(111)-oriented silicon in which every top surface atom carries one H atom, etch step (*Si)3SiCl + HF(g) → (*Si)2SiClF + *SiH (HF breaking the Si-Si back bond), supercell cross-section 1.15 nm² | r²SCAN+rVV10 (remark: other bonds change too) | length of the new Si-F bond in the product 1.62 Å | length of the new Si-H bond in the product 1.50 Å